DFT results

We ran DFT (r2SCAN) on Ni₁₂AlGe₃ [#123] and found that its calculated band gap is 0.00 eV.
We ran r²SCAN+U on Ca2MnNbO6 [P21/c] and found that its effective electron mass at 2° to the ab-plane normal is 0.40 m0, its electron m* (∥ b) is 0.87 m0 and its electron effective mass at 2° from the a axis is 0.93 m0.
We ran r²SCAN+rVV10 on C14H12FNO2 [Pc] and found that its H–O nearest-neighbor distance is 1.01 angstrom, its C–H nearest-neighbor distance is 1.08 angstrom, its C–N nearest-neighbor distance is 1.29 angstrom, its C–O nearest-neighbor distance is 1.34 angstrom, its C–F nearest-neighbor distance is 1.35 angstrom and its C–C nearest-neighbor distance is 1.37 angstrom.
When Pb₂HgNpO₆ [#146] is calculated with hybrid DFT (HSE06), the calculated Eg (direct) is 3.00 eV.